crystal & space group & system & functional & remark & result & expt. \\
\hline
ordered In$_{0.5}$Ga$_{0.5}$S & - & free-standing 2D crystal, biaxial in-plane strain ε = -1.5% & HSE06@PBE & - & calculated smallest direct gap 3.336 eV & - \\
InAlO$_3$ & #194 & - & GGA-PBE & without LO-TO splitting & highest zone-center phonon 736 cm⁻¹ & - \\
4H-SiC & P63mc & started as P63mc (form 2) & WC & doubtful: it includes the strain energy of another functional's geometry & energy relative to the R3m structure -0.23 meV/atom & - \\
boron antimonide (BSb) & - & free-standing 2D crystal & HSE06@PBE & - & ionization energy 4.61 eV & - \\
wurtzite cadmium telluride & - & - & PET-OMat-S (machine-learned potential) & - & elastic constant C44 10.92 GPa; Poisson's ratio (Hill average) 0.325; longitudinal speed of sound in a polycrystal 3.001 km/s; transverse speed of sound in a polycrystal 1.528 km/s; elastic Debye temperature 153.9 K & CdTe (F-43m): Poisson's ratio 0.4, Debye temperature 162.7 K (single crystal, from elastic constants); CdTe (zincblende, F-43m): longitudinal speed of sound 3.4 km/s (300 K), transverse speed of sound 1.7 km/s (300 K) \\
ordered Cs$_{0.5}$K$_{0.5}$Cl & #166 & P = 4 GPa & LDA & - & volume 28.5 Å³ per atom & - \\
ordered Ga$_{0.4}$Al$_{0.6}$Sb & #44 & under biaxial strain of -2.25% in the (100) plane, other dimensions fixed & rSCAN & - & hole mass (harmonic mean over directions) 0.180 m_e & - \\
HfZr$_2$SiO$_8$ & #38 & using the HfZr$_2$TiO$_8$ cell parameters & GGA-PBEsol & - & calculated smallest direct gap 3.326 eV & - \\
VMoS$_3$Se & - & free-standing 2D crystal, using the WMoS$_3$Se cell parameters & GGA-PBEsol & - & mean distance to the nearest neighbour 2.360 Å; height between the outermost atoms 3.189 Å; mean distance from the V site to its 6 nearest neighbours 2.376 Å & - \\
ordered Sc$_{0.6}$In$_{0.4}$N & #166 & biaxial ε$_∥$ = -0.75%, (0001) plane & PBE+rVV10L & - & calculated smallest direct gap 1.780 eV & - \\
YSc$_2$Al$_3$N$_6$ & #12 & - & GGA-PBE & doubtful: it includes the strain energy of another functional's geometry & formation energy -1.22 eV per atom & - \\
Ga$_3$PAs$_2$ & #25 & - & GGA-PBEsol & - & hole mass (harmonic mean over directions) 0.123 m_e & - \\